At the rev-vdW-DF2 level, an ordered monolayer of the amine C8H19N (R-NH2 → RNH2*, R = octyl) on bare wurtzite ZnO(10-10) (surface density 2.98 molecules per nm², 1 in each cell) (remark: this kind of calculation missed its lab check) shows a height of the monolayer's topmost atom above that of the uncoated surface, excluding hydrogen atoms of 6.8 Å.
At the rev-vdW-DF2 level, an ordered monolayer of the carboxylic acid C3H6O2 (R-COOH → RCOO* + ½ H2, R = ethyl) on bare Ir(111) substrate (surface density 5.24 molecules per nm², 1 in each cell) (remark: this kind of calculation missed its lab check) shows a height of the monolayer's topmost atom above that of the uncoated surface, excluding hydrogen atoms of 4.3 Å.
At the rev-vdW-DF2 level, an ordered monolayer of the thiol C7H8S (R-SH → RS* + ½ H2, R = benzyl) on bare Mo(110) substrate (surface density 4.09 molecules per nm², 2 in each cell) (remark: this kind of calculation missed its lab check) shows a height of the monolayer's topmost atom above that of the uncoated surface, excluding hydrogen atoms of 6.6 Å.
At the rev-vdW-DF2 level, an ordered monolayer of the alkene C14H28 (C-H* + R-CH=CH2 → C-CH2CH2R*, R = dodecyl) on diamond(111) with complete H termination of the top C atoms, one H each (surface density 5.21 molecules per nm², 2 in each cell) (remark: this kind of calculation missed its lab check) shows a height of the monolayer's topmost atom above that of the uncoated surface, excluding hydrogen atoms of 17.0 Å.
At the rev-vdW-DF2 level, an ordered monolayer of the phosphonic acid C18H39O3P (R-PO(OH)2 → RPO3* + H2, R = octadecyl) on bare Rh(111) substrate (surface density 4.02 molecules per nm², 1 in each cell) (remark: this kind of calculation missed its lab check) shows a height of the monolayer's topmost atom above that of the uncoated surface, excluding hydrogen atoms of 19.4 Å.
According to rev-vdW-DF2, an ordered monolayer of the phosphonic acid C6H6F9O3P (R-PO(OH)2 → RPO3H* + ½ H2, R = 1H,1H,2H,2H-perfluorohexyl) on bare Co(0001) (2.72 molecules per nm², 1 per cell) (remark: this kind of calculation missed its lab check) has a height of the monolayer's topmost atom above that of the uncoated surface, excluding hydrogen atoms of 9.4 Å.
According to rev-vdW-DF2, an ordered monolayer of the aminosilane C8H21NSi (O-H* + R-SiMe2(NMe2) → O-SiMe2R* + HNMe2, R = butyl) on hydroxylated rutile SnO2(110), with 4.7 terminal OH and 4.7 bridging OH per nm² (surface density 3.11 molecules per nm², 2 in each cell) (remark: this kind of calculation missed its lab check; sensitive to the slab's thickness) has a height of the monolayer's topmost atom above that of the uncoated surface, excluding hydrogen atoms of 6.2 Å.
At the rev-vdW-DF2 level, an ordered monolayer of the amine C10H6F17N (R-NH2 → RNH2*, R = 1H,1H,2H,2H-perfluorodecyl) on bare m-ZrO2(-111) surface (surface density 2.25 molecules per nm², 1 in each cell) (remark: this kind of calculation missed its lab check) shows a height of the monolayer's topmost atom above that of the uncoated surface, excluding hydrogen atoms of 8.9 Å.